Computed values

La₆Rh₃Sn (No. 11) by r2SCAN meta-GGA => nearest neighbours (La–Rh) 2.78 Å, nearest neighbours (La–Sn) 3.30 Å
HfZrMnCo (F-43m) by r2SCAN meta-GGA => nearest neighbours (Hf–Mn) 2.74 Å, nearest neighbours (Zr–Co) 2.74 Å
LaIrAs2 (R-3m) by r2SCAN meta-GGA => nearest neighbours (Ir–As) 2.57 Å, nearest neighbours (La–As) 2.99 Å
MnRhGa₂ (No. 123) by r2SCAN meta-GGA => nearest neighbours (Rh–Ga) 2.59 Å, nearest neighbours (Mn–Ga) 2.66 Å
Mg3ZnGa2 (Ibam) by r2SCAN meta-GGA => nearest neighbours (Zn–Ga) 2.67 Å, nearest neighbours (Mg–Ga) 2.75 Å
AlH5 (P2/m) by r²SCAN+rVV10 => nearest neighbours (H–H) 0.74 Å, nearest neighbours (Al–H) 1.69 Å
Zr4Ga3 (P6/mmm) by r2SCAN meta-GGA => nearest neighbours (Zr–Zr) 2.56 Å, nearest neighbours (Ga–Ga) 2.70 Å, nearest neighbours (Zr–Ga) 3.03 Å
Ca₂Co₆P₅ (No. 139) by r2SCAN meta-GGA => nearest neighbours (Co–P) 2.19 Å, nearest neighbours (Ca–P) 2.95 Å
MgAg3Zn3 (P63/m) by r2SCAN meta-GGA => nearest neighbours (Ag–Zn) 2.68 Å, nearest neighbours (Mg–Ag) 2.84 Å
BaMn₂TiSi₂O₁₀ (No. 11) by r²SCAN+U => nearest neighbours (Si–O) 1.60 Å, nearest neighbours (Ti–O) 1.71 Å, nearest neighbours (Mn–O) 1.87 Å, nearest neighbours (Ba–O) 2.74 Å
MgIrAuIn (No. 99) by r2SCAN meta-GGA => nearest neighbours (Mg–Ir) 2.72 Å, nearest neighbours (Ir–In) 2.76 Å, nearest neighbours (Mg–Au) 2.83 Å
CsCu₂Cl₃ (No. 63) by r²SCAN+rVV10 => nearest neighbours (Cu–Cl) 2.27 Å, nearest neighbours (Cs–Cl) 3.45 Å
RbCoNbS₃ (No. 11) by r2SCAN meta-GGA => nearest neighbours (Co–S) 2.24 Å, nearest neighbours (Nb–S) 2.42 Å, nearest neighbours (Rb–S) 3.25 Å
CrAu₅ (No. 38) by r2SCAN meta-GGA => nearest neighbours (Cr–Au) 2.81 Å, nearest neighbours (Au–Au) 2.83 Å
MgCuGa (No. 189) by r2SCAN meta-GGA => nearest neighbours (Cu–Ga) 2.58 Å, nearest neighbours (Mg–Cu) 2.72 Å
C19H13NO (P-1) by r²SCAN+rVV10 => nearest neighbours (C–H) 1.08 Å, nearest neighbours (C–O) 1.24 Å, nearest neighbours (C–C) 1.38 Å, nearest neighbours (C–N) 1.38 Å